{"compound": "hexagonal MoSe2(0001)/cubic CaO(100) heterointerface", "method": "r2SCAN+rVV10 with HSE06 band edges", "valence band step from CaO to MoSe2 [eV]": 0.187, "conduction band step from CaO to MoSe2 [eV]": -3.72}
{"compound": "TeO3", "space_group": "Cmcm", "method": "r2SCAN+rVV10", "compression modulus [GPa]": 120}
{"compound": "hexagonal Zr3Al3C5(0001)/cubic BaSnO3(100) interface", "method": "r2SCAN+rVV10", "remark": "this method failed a lab check: work of separation", "ideal work of separation [J/m^2]": 3.12}
{"compound": "cubic RbBr(100)/monoclinic La2SiO5(10-1) heterointerface", "method": "r2SCAN+rVV10 with HSE06 band edges", "valence band step from La2SiO5 to RbBr [eV]": -0.115, "conduction band step from La2SiO5 to RbBr [eV]": -0.997}
{"compound": "interface of NaSbO3 with PbTiO3 on a (001) CaZr0.5Ge0.5O3 substrate", "method": "a dielectric-dependent hybrid + SOC", "remark": "this method failed a lab check: barrier for electrons", "conduction band step from NaSbO3 to PbTiO3 [eV]": 0.897}
{"compound": "hexagonal Ti(10-10)/cubic Ca3PN(110) interface", "method": "r2SCAN+rVV10", "shortest film–substrate distance [angstrom]": 1.87, "dipole-induced potential shift at the interface [eV]": 3.23}
{"compound": "Fm-3m NaF(100) on R-3m RbYS2(11-20)", "method": "r2SCAN+rVV10 with HSE06 band edges", "valence band step from RbYS2 to NaF [eV]": -4.32, "conduction band step from RbYS2 to NaF [eV]": 1.30}
{"compound": "F-43m InP(100) on R3m GeTe(11-20)", "method": "r2SCAN+rVV10", "ideal work of separation [J/m^2]": 0.950, "shortest film–substrate distance [angstrom]": 2.35, "dipole-induced potential shift at the interface [eV]": -0.431}
{"compound": "1L-antimonene/Ta2Se", "method": "r2SCAN+rVV10", "unrelaxed work of adhesion [J/m^2]": 0.303, "monolayer–substrate separation [angstrom]": 3.40, "contact work function [eV]": 3.77, "vacuum-level shift ΔE_vac upon sheet adsorption [eV]": 0.217}
{"compound": "interface of β-Al0.25In0.25Ga1.5O3 with β-Al1.5In0.25Ga0.25O3 on a (001) β-Ga2O3 substrate", "method": "a dielectric-dependent hybrid + SOC", "conduction band step from β-Al0.25In0.25Ga1.5O3 to β-Al1.5In0.25Ga0.25O3 [eV]": 0.859, "computed band gap of β-Al0.25In0.25Ga1.5O3 [eV]": 5.04, "computed band gap of β-Al1.5In0.25Ga0.25O3 [eV]": 6.21}
{"compound": "tetragonal MgF2(100)/orthorhombic K2SO4(001) heterointerface", "method": "r2SCAN+rVV10 with HSE06 band edges", "valence band step from K2SO4 to MgF2 [eV]": -2.35, "conduction band step from K2SO4 to MgF2 [eV]": -0.304}
{"compound": "P63/mcm Ti5Si3(10-10) on F-43m BeSe(110)", "method": "r2SCAN+rVV10", "remark": "this method failed a lab check: work of separation", "ideal work of separation [J/m^2]": 1.89}
{"compound": "ordered HgIn0.25Ga1.75O4", "space_group": "Pmc2_1", "method": "r2SCAN+rVV10", "crystallographic density Dx [g/cm3]": 8.19, "ΔE vs. competing phases [meV atom⁻¹]": 44, "cohesive energy (E_coh) [eV atom⁻¹]": 4.18}
{"compound": "cubic Rh(100)/cubic NaCl(100) interface", "method": "r2SCAN+rVV10", "shortest film–substrate distance [angstrom]": 2.64, "dipole-induced potential shift at the interface [eV]": 1.95}
{"compound": "cubic BaZrO3(100)/rhombohedral Ba3V2O8(0001) interface", "method": "r2SCAN+rVV10", "ideal work of separation [J/m^2]": 0.867, "shortest film–substrate distance [angstrom]": 2.18, "dipole-induced potential shift at the interface [eV]": 2.21}
{"compound": "Mo0.75W0.25Se2 on MoSe2", "method": "r2SCAN+rVV10 with HSE06 band edges", "remark": "this method failed a lab check: barrier for holes", "valence band step from Mo0.75W0.25Se2 to MoSe2 [eV]": -0.102}
{"compound": "monoclinic BiVO4(010)/cubic Y2Ti2O7(100) interface", "method": "r2SCAN+rVV10", "ideal work of separation [J/m^2]": 1.29, "shortest film–substrate distance [angstrom]": 2.11, "dipole-induced potential shift at the interface [eV]": 0.428}
{"compound": "cubic FeCo(110)/cubic HgF2(110) Schottky contact", "method": "r2SCAN+rVV10 with HSE06 band edges", "remark": "this method failed a lab check: a barrier's change between two metals on one substrate", "φBn [eV]": -0.126, "φBp [eV]": 2.61}
{"compound": "In2AsP(110)/IrGe interface", "method": "r2SCAN with HSE06 band edges", "remark": "this method failed a lab check: a barrier's change between two contacts on one III–V crystal; this method failed a lab check: a barrier's change between two nitrides or other such compounds on Si or Ge", "φBn [eV]": -0.0344, "φBp [eV]": 0.785}
{"compound": "monoclinic Ga4GeO8(20-1)/hexagonal CdSe(0001)A interface", "method": "r2SCAN+rVV10", "ideal work of separation [J/m^2]": 0.936, "shortest film–substrate distance [angstrom]": 2.25, "dipole-induced potential shift at the interface [eV]": 1.55}
{"compound": "K2La2ZrO6", "space_group": "Cmcm", "method": "r2SCAN meta-GGA", "magnetic moment [μB/atom]": 0.00}
{"compound": "interface of InxAl1−xAs (x = 0.5) with In0.25Ga0.75As0.25Sb0.75 on a (001) InP substrate", "method": "HSE06 + SOC", "conduction band step from In0.5Al0.5As to In0.25Ga0.75As0.25Sb0.75 [eV]": -0.00926, "valence band step from In0.25Ga0.75As0.25Sb0.75 to In0.5Al0.5As [eV]": -1.02, "computed band gap of In0.5Al0.5As [eV]": 1.43, "computed band gap of In0.25Ga0.75As0.25Sb0.75 [eV]": 0.403}
{"compound": "cubic ZnS(110)/orthorhombic CsS(101) heterointerface, fit 2", "method": "r2SCAN+rVV10 with HSE06 band edges", "valence band step from CsS to ZnS [eV]": -0.135, "conduction band step from CsS to ZnS [eV]": 0.565}
{"compound": "I-42d CuGaSe2(110) on P-4m2 InGaP2(100) [zincblende (110)]", "method": "r2SCAN+rVV10 with HSE06 band edges", "valence band step from InGaP2 to CuGaSe2 [eV]": 0.104, "conduction band step from InGaP2 to CuGaSe2 [eV]": -0.313}
{"compound": "tetragonal CuAlTe2(110)/tetragonal AgInSe2(110) interface", "method": "r2SCAN+rVV10", "ideal work of separation [J/m^2]": 1.05, "shortest film–substrate distance [angstrom]": 2.38, "dipole-induced potential shift at the interface [eV]": -0.111}
{"compound": "interface of ZnxCd1−xSe (x = 0.625) with MgS1−xSex (x = 0.625) on a (001) Zn0.625Cd0.375Se substrate", "method": "HSE06 + SOC", "conduction band step from Zn0.625Cd0.375Se to MgS0.375Se0.625 [eV]": 0.853, "valence band step from MgS0.375Se0.625 to Zn0.625Cd0.375Se [eV]": 1.04, "computed band gap of Zn0.625Cd0.375Se [eV]": 1.85, "computed band gap of MgS0.375Se0.625 [eV]": 3.74}
{"compound": "Fm-3m RbF(100) on Fddd Sc2Se3(001)", "method": "r2SCAN+rVV10 with HSE06 band edges", "valence band step from Sc2Se3 to RbF [eV]": -4.55, "conduction band step from Sc2Se3 to RbF [eV]": 1.95}
{"compound": "cubic ZrN(100)/orthorhombic NiB(010) interface", "method": "r2SCAN+rVV10", "ideal work of separation [J/m^2]": 2.22, "shortest film–substrate distance [angstrom]": 2.18, "contact potential difference Φ(ZrN) − Φ(NiB) [eV]": -2.96}
{"compound": "tetragonal Ca2ZnN2(001)/tetragonal In2S3(001) heterointerface", "method": "r2SCAN+rVV10 with HSE06 band edges", "valence band step from In2S3 to Ca2ZnN2 [eV]": 1.69, "conduction band step from In2S3 to Ca2ZnN2 [eV]": 1.35}
{"compound": "FePt on amorphous HfO2", "method": "r2SCAN meta-GGA", "remark": "a learned potential made the glass; this method failed a lab check: effective work function on HfO₂", "effective workfunction Φ_eff [eV]": 4.74}
{"compound": "cubic GaP(111)B/rhombohedral Ca2PI(0001) heterointerface", "method": "r2SCAN+rVV10 with HSE06 band edges", "valence band step from Ca2PI to GaP [eV]": 0.0104, "conduction band step from Ca2PI to GaP [eV]": -0.102}
{"compound": "interface of GaAs1−xSbx (x = 0.4375) with InxAl1−xAs (x = 0.0625) on a (001) GaAs substrate", "method": "HSE06 + SOC", "conduction band step from GaAs0.5625Sb0.4375 to In0.0625Al0.9375As [eV]": -0.0597, "valence band step from In0.0625Al0.9375As to GaAs0.5625Sb0.4375 [eV]": 1.12, "computed band gap of GaAs0.5625Sb0.4375 [eV]": 0.866, "computed band gap of In0.0625Al0.9375As [eV]": 1.92}